Computed values

PBEsol+DMFT predicts that CuNiSr2Sb2 [P-6m2] (biaxial ε∥ = -1.2%, (0001) plane) has a calculated band gap of 0.00 eV.